Calculated properties

Q: What does r2SCAN ΔSCF on r2SCAN+rVV10 geometries give for a surface Cu atom (bonded to 2 O, and to Cl of the adsorbate; 0.5 Å below the adsorbate-free surface's top heavy atom) beside reacted Si2Cl6 (split into Cl4Si2 (on Cu and O) and 2 × Cl (on Cu)) on clean (111)-oriented Cu2O surface (adsorbate coverage of 0.81 per nm²) (remark: its lab check passed, but had no case like this; another termination may be more stable; the surface is metastable, as it has a lower form; its calibration, in a metal, may not carry over; other products may be lower; less sure, as electrons probably drifted into a level that the hole pulls down; less sure for a transition metal in a compound)?
A: The binding energy E_b of the copper 2p3/2 level with respect to the vacuum level of the surface without adsorbates (calibrated to one measured line) is 936.91 eV.

Q: What does DD-PBE0 on HSE06 geometries give for a nearest-neighbor Sc_Al–Ca_Al pair in wurtzite AlN (P63mc) (charge +1, spin 1, about Cs symmetry, nucleus: Sc with 4 N at 2.02 to 2.08 Å, part of the defect, 4.7 Å from the atom with the most spin) (remark: not checked against measurements)?
A: The eQV_zz/h at the ⁴⁵Sc nucleus is -12.9 MHz.

Q: What does PBEsol on HSE06 geometries give for a nearest-neighbor C_N–C_N pair in sinoite (Si2N2O) (charge 0, spin 1, about C1 symmetry, nucleus: Si with 1 O at 1.63 Å, 2 N at 1.72 to 1.73 Å and 1 C at 1.81 Å, 1.81 Å from the atom with the most spin) (remark: the isotropic part lacks core polarization)?
A: The isotropic hyperfine constant a(²⁹Si) is 13.8 MHz and the anisotropic HF interaction constant b for ²⁹Si (defined by A∥ = a + 2b) is 0.49 MHz.

Task: estimate the transition-state theory on ωB97M-V//r2SCAN+rVV10 with a CCSD(T) cluster correction result for the reaction PH3(g) + Cl* → PH2* + HCl(g) (exchange with a surface group; the two bonds swap partners) at a surface Ge atom on Cl-passivated Ge(001)-(2×1) (2.56 nm² supercell) (remark: not checked against measurements).
Answer: base-10 logarithm of the per-site rate (s⁻¹, per free site) of barrier crossing from the gas at 1 Torr and 300 °C -2.0, base-10 logarithm of the per-site rate (s⁻¹, per free site) of barrier crossing from the gas at 1 Torr and 400 °C -1.4 and base-10 logarithm of the per-site rate (s⁻¹, per free site) of barrier crossing from the gas at 1 Torr and 500 °C -0.9

Task: estimate the LAK on r2SCAN geometries result for a Ga atom (bonded to 4 O; 3.38 Å from the defect) at interstitial H (charge +1; as a hydroxyl; nearest metals Ga at 2.5 Å, In at 2.7 Å, Zn at 2.8 Å, Ga at 3.1 Å and In at 3.1 Å) in amorphous In-Ga-Zn oxide (In:Ga:Zn = 3:2:1) (remark: such values missed their lab check; a learned potential made the glass; includes a lasting rearrangement of the glass).
Answer: nuclear quadrupole coupling constant C_Q of ⁷¹Ga -20.8 MHz

Q: What does DFT (r2SCAN) give for Al on Si's site next to a vacancy of N in β-Si3N4 (P63/m) (on the N site with 3 Si neighbours at a mean 1.73 Å, net spin 1 μB at charge +1 and 0 μB at charge 0) (remark: one charge is never the lowest (negative U); one charge would lose its carrier to a band; from an extrapolated curve; such values missed their lab check)?
A: The energy released on relaxing charge state +1 from the equilibrium geometry of charge state 0 to its own is 1.19 eV and the Huang–Rhys factor S for relaxation in charge state +1 from the geometry of charge state 0 is 33.

Q: What does DFT (r2SCAN) give for a nearest-neighbor V_B–C_As pair in c-BAs (charge -1, C3v symmetry, local vibrational mode: the highest of 5, 2-fold degenerate) (remark: the ground state's spin is unsure; another spin is lower in r2SCAN)?
A: The mode kinetic energy fraction on the defect C is 0.61, the squared amplitude of the normalized mass-weighted eigenvector on a B atom 1.63 Å from the defect C, largest of 3 such values is 0.13, the kinetic energy fraction of the mode localized on the 2nd largest contributor of the 3 B neighbors at 1.63 Å from the defect C is 0.13 and the mode KE fraction on one B at 1.63 Å from defect C (3rd highest of 3 values) is 0.13.

Task: estimate the PBEsol on HSE06 geometries result for a nearest-neighbor Mg_In–Mg_In pair in bixbyite In2O3 (charge -1, spin 1/2, on the In site with 6 O at a mean 2.18 Å and the In site with 6 O at a mean 2.19 Å, about C1 symmetry, nucleus: Mg with 6 O at 2.10 to 2.18 Å, part of the defect, 2.1 Å from the atom with the most spin) (remark: this charge is never the stable one; the sign means little, as η is near 1).
Answer: C_Q(²⁵Mg) 4.40 MHz

Task: estimate the hybrid DFT (HSE06) result for Ti_Al-H complex near the a-Al2O3/a-InGaZnO4 interface (1.3 Å from interface 1 on the amorphous Al2O3 side) (remark: one site in one model).
Answer: net spin magnetic moment in charge state 0 0.00 μB

Task: estimate the r2SCAN molecular dynamics result for one impact of a neutral 50 eV Ar atom on Si(111):H (one H per top Si atom) after exchange of 7.8 H per nm² for F (impinging normally, impact parameters 1.72 Å (F, 1.6 Å above the top) and 1.72 Å (Si, at the top), slab 0 K, depth below the host's uppermost atom, negative if above) (remark: one trajectory, not a mean).
Answer: substrate kinetic energy E_k at 27.7 fs 8.18 eV, substrate kinetic energy E_k at 28.7 fs 12.70 eV, substrate kinetic energy E_k at 115.2 fs 10.03 eV, substrate kinetic energy E_k at 212.3 fs 9.74 eV, substrate kinetic energy E_k at 338.3 fs 8.03 eV and substrate kinetic energy E_k at 506.3 fs 6.46 eV

Q: What does RPBE//rev-vdW-DF2 give for AlH(CH3)2 adsorbed on an aluminum-terminated Al3Ta(110) slab precovered with 17.9 tantalum atoms per nm² (supercell area of 1.4 nm²) (remark: the same calculation in rev-vdW-DF2 missed its lab check on clean surfaces; it may split as it lands)?
A: The E_ads (negative if bound) is -2.58 eV and the change in adsorbate binding energy from the clean surface (positive = weakened, negative = strengthened) is -1.56 eV.

Task: estimate the DFT (PBEsol) result for Mg diffusion along the coincident-site Mo(110)/TiN(111) heterointerface (Ti-terminated TiN) (14:13 lattice match, 0.8° rotation, strains of 0.2% and -2.7% in TiN) (remark: the same calculation in r2SCAN missed its lab check; an idealized interface).
Answer: E(substitutional Mg) − E(most stable Mg state there) 0.00 eV, energy of the Mg_Mo–V_Mo pair relative to the most stable Mg state there 2.46 eV and excess energy of interstitial or interstitialcy Mg over the most favorable Mg state there 4.78 eV

Q: What does DFT (r2SCAN) give for the N_S defect in zinc-blende ZnS (F-43m) (overall spin moment 1 μB when the defect charge is 0, 0 μB when it is -1) (remark: one charge would lose its carrier to a band; this method missed its lab check)?
A: The (-/0) charge transition level above the VBM is -0.16 eV and the (-/0) charge transition level below the CBM is 2.87 eV.

Q: What does rev-vdW-DF2 give for the band of the bend of CH bonded to two C and Ru (mixed with the C-C stretch of CH bonded to two C and Ru; the highest in wavenumber of 7 such; 2 modes per cell) at the reacting site after the step RuCp2 → Ru(C5H5)* + C5H5* on clean Ru(0001) surface (1.0 nm² surface cell) (remark: such values missed their lab check in r2SCAN+rVV10; the product may have lower forms)?
A: The harmonic freq. (intensity-weighted avg.) is 1404 cm⁻¹.

Q: What does PBEsol ΔSCF on r2SCAN geometries give for the Ta_Ga defect in CuAu-I ordered In0.5Ga0.5As (In and Ga in alternate (001) planes (the real alloy is mostly random), charge +2, atom: In with 4 As at 2.61 to 2.70 Å, 4.2 Å from the defect) (remark: such values missed their lab check, which had only other elements; one k-point can split like atoms by about 0.3 eV)?
A: The ΔE_B(In 3d) relative to the perfect crystal is 0.43 eV.

Task: estimate the LAK on r2SCAN geometries result for an O atom (neighbours Zn at 1.95 Å (which has 5 O), Zn at 1.99 Å (4 O), Zn at 2.02 Å (4 O), In at 2.08 Å (4 O); 2.54 Å from the defect) at interstitial H (charge -1; as H on metal; nearest metals Zn at 1.7 Å, In at 1.9 Å, In at 2.8 Å, Zn at 2.8 Å and Zn at 2.9 Å) in amorphous In-Zn mixed oxide with a molar In-to-Zn ratio of 1:5 (remark: such values missed their lab check; a learned potential made the glass; usually not the lowest form at this charge).
Answer: ¹⁷O C_Q 1.43 MHz and asymmetry parameter of the nuclear quadrupole interaction 0.39

Task: estimate the DFT (PBEsol) result for Ta diffusion along the Si-terminated 3C-SiC(111)/Cu(111) coincidence interface (13:9 lattice match, 13.9° rotation, strains of -1.4% and -1.4% in SiC) (remark: the same calculation in r2SCAN missed its lab check; an idealized interface).
Answer: solute segregation energy from the preferred site in bulk copper (negative for binding) -1.03 eV

Q: What does PBEsol ΔSCF on HSE06 geometries give for a Zr atom (bonded to 6 O at 2.02 to 2.32 Å; 2.2 Å from the defect's centre; 6.3 Å into the orthorhombic Hf0.5Zr0.5O2 from the interface) at an O vacancy (charge 0; 4.5 Å into the orthorhombic Hf0.5Zr0.5O2 from the interface) in a stack of o-Hf0.5Zr0.5O2(100)/a-SiO2 heterostructure (remark: atoms' shifts narrowly missed their lab check; one small model of the interface; the alloy is an ordered stand-in)?
A: The Zr 3d CLS vs. the same atom with the defect absent is -0.79 eV, the initial-state Zr 3d binding energy shift relative to the same atom in the defect-free structure is -0.29 eV and the core-hole screening contribution to the Zr 3d shift with respect to the same atom in the absence of the defect is -0.50 eV.

Task: estimate the RPBE result for Zr (P63/mmc) ([2-1-10] tensile deformation with full transverse and shear relaxation).
Answer: Cauchy stress at 1% tensile strain 0.93 GPa, Cauchy stress at 2.5% tensile strain 2.25 GPa, Cauchy stress at 3.8% tensile strain 2.96 GPa, Cauchy stress at 4.4% tensile strain 3.13 GPa, Cauchy stress at 5% tensile strain 3.18 GPa and Cauchy stress at 5.6% tensile strain 3.10 GPa

Task: estimate the ωB97X-D3(BJ) result for the transition state of the gas-phase ligand exchange TaH3Cp2 + Al(CH3)3 → TaH2(CH3)Cp2 + AlH(CH3)2 (reaction path with 2S+1 = 1).
Answer: d(Ta–H) of the breaking bond 2.31 Å, MBO of the breaking Ta–H bond 0.35, d(Al–C) of the breaking bond 2.03 Å, MBO of the breaking Al–C bond 0.81, Ta-C distance (forming bond) 3.02 Å and Ta–C Mayer bond order (forming bond) 0.34

Task: estimate the HSE06-D3(BJ)//r2SCAN+rVV10 result for the etch reaction InF3(s) + NMe3(g) → InF3(NMe3)(g) of bulk solid phase of InF3 (R-3c) (remark: only r2SCAN+rVV10 has a lab check's verdict).
Answer: overall reaction energy per removed atom 1.65 eV

Task: estimate the ωB97X-D3(BJ) result for gaseous Ti(SiHBrCl)Br3.
Answer: electric dipole moment 1.45 D

Task: estimate the rev-vdW-DF2 result for COOH* → CO2* + H* on the Al-terminated NiAl(100) surface (remark: not checked against measurements).
Answer: ΔE of reaction with adsorbates at infinite separation -1.02 eV

Q: What does DFT (PBEsol) give for RuO2 (P42/mnm) (rutile-type, (010)[001] shear, all other stress components relaxed) (remark: not checked against measurements; in r2SCAN an instability sets in before the peak; the crystal gives way abruptly)?
A: The γ_eng at τ_peak is 26.1 %.

Q: What does rev-vdW-DF2 give for an ordered monolayer of the thiol C18H38S (R-SH → RS* + ½ H2, R = octadecyl) on bare β-Mo2N(001) (molecules packed at 5.54 per nm², 1 to a cell) (remark: this kind of calculation missed its lab check; r2SCAN+rVV10's magnetism here may be an artefact; such changes were mostly too negative)?
A: The Φ_coated − Φ_uncoated is -0.72 eV.

Q: What does DFT (r2SCAN) give for the 11 O atoms (those within 4 Å of the defect) at an O vacancy (charge +2; the missing O was bonded to 1 Ga and 3 Zn; nearest metals Ga at 1.8 Å, Zn at 2.2 Å, Zn at 2.3 Å, Zn at 2.3 Å and Zn at 3.1 Å) in amorphous Ga-Zn mixed oxide with a molar Ga-to-Zn ratio of 1:2 (remark: not checked against measurements; a learned potential made the glass; without the cell's charged background, about 0.2 eV higher per unit of positive charge)?
A: The mean initial-state ΔE_B(O 1s) relative to the same atoms with no defect is 0.47 eV.

Task: estimate the DFT (r2SCAN) result for Mg substituting for Al at the Σ5 (310)[001] symmetric tilt grain boundary in θ-CuAl2 (areal solute density 1/0.91 nm⁻²) (remark: not checked against measurements).
Answer: Rice-Wang change in work of separation per solute atom, solute left in its as-cleaved position (negative if embrittling) 0.14 eV, areal change in separation energy caused by the solute, with no solute rearrangement to other sites on the fracture surface 0.02 J m⁻² and E_seg^FS (substitutional in bulk CuAl2 → as-cleaved surface site, negative = bound) -0.27 eV

Task: estimate the r2SCAN+rVV10 result for a free-standing (001) film of 10 cation layers cut from rutile (P42/mnm) TiO2 (2×2 cell, with 4 HF taken up on each face per 84 Å² cell) (remark: not checked against measurements).
Answer: layer-resolved ECoN averaged over both slab faces, cation layer 1 from the surface 4.6, layer-resolved ECoN averaged over both slab faces, cation layer 2 from the surface 5.3, layer-resolved ECoN averaged over both slab faces, cation layer 3 from the surface 5.6, layer-resolved ECoN averaged over both slab faces, cation layer 4 from the surface 5.8 and layer-resolved ECoN averaged over both slab faces, cation layer 5 from the surface 5.8

Task: estimate the DFT (r2SCAN) result for a Zn atom (bonded to 4 O; 2.45 Å from the defect) at interstitial H (charge -1; as H on metal; nearest metals Ga at 1.6 Å, Zn at 2.4 Å, Ga at 2.8 Å, Zn at 2.9 Å and Ga at 3.0 Å) in amorphous In-Ga-Zn oxide (In:Ga:Zn = 1:4:1) (remark: such values missed their lab check; a learned potential made the glass; usually not the lowest form at this charge; the sign means little, as η is near 1).
Answer: ⁶⁷Zn quadrupole coupling C_Q (eQV_zz/h) -27.6 MHz and asymmetry parameter of the nuclear quadrupole interaction 0.97

Q: What does r2SCAN+rVV10//rev-vdW-DF2 give for the elementary step SiH3N(CH3)2* ⟶ N(CH3)2* + SiH3* on CoSi2(111) (Si termination) precovered with 6.3 CH2CHCH2/nm² (supercell area of 1.12 nm²) (remark: the same calculation in rev-vdW-DF2 missed its lab check on clean surfaces' barriers; the surface itself rearranges; the barrier may be too high, as the path starts above the reactants' lowest state; the layer rearranges into a higher form than its reference, and a lower one may exist; the search may have missed a lower arrangement of the layer; the barrier may be too low, as DFT didn't follow the whole path; a lower path may have been missed)?
A: The E_a from the adsorbed reactant is 7.53 eV.

Q: What does r2SCAN+rVV10 give for a shorted capacitor of wurtzite Ga0.67Sc0.33N (0001) between C-ended TaC(111) electrodes (8 cation planes thick, ordered alloy with zigzag chains of the rarer cation, rock-salt TaC strained to fit the film, abrupt single-domain model) (remark: not checked against measurements)?
A: The minimum principal strain of the electrode matched to the film (tensile positive) is 4.9 % and the max. principal electrode strain for lattice matching to the film (tensile > 0) is 5.0 %.

Task: estimate the DFT (r2SCAN) result for an In atom (bonded to 6 O; to 5 O without the defect; 2.04 Å from the defect) at an O vacancy with one H 4.2 Å away (charge +1; as H on metal; the missing O was bonded to 3 In and 1 Zn; the metals nearest to the vacant site are In at 2.0 Å, In at 2.3 Å, In at 2.5 Å, Zn at 2.6 Å and Zn at 2.6 Å) in amorphous In-Zn mixed oxide with a molar In-to-Zn ratio of 1:1 (remark: such values missed their lab check, which had only other elements; a learned potential made the glass).
Answer: ¹¹⁵In C_Q -154 MHz and asymmetry parameter of the nuclear quadrupole interaction 0.83